Simulation summary

According to HSE06 hybrid DFT, a N interstitial defect (N<sub>i</sub>) in 4H-SiC (4H polytype, charge +2, spin 1/2, about Cs symmetry, nucleus: C with 4 Si at 1.83 to 1.90 Å, 2.71 Å from the atom with the most spin, mean of 2 alike) has a principal ¹³C hyperfine value (smallest in size) of 6.38 MHz, a principal ¹³C hyperfine value (middle in size) of 6.46 MHz, a principal ¹³C hyperfine value (largest in size) of 13.1 MHz and a core-polarization part of the isotropic ¹³C hyperfine coupling of -1.83 MHz.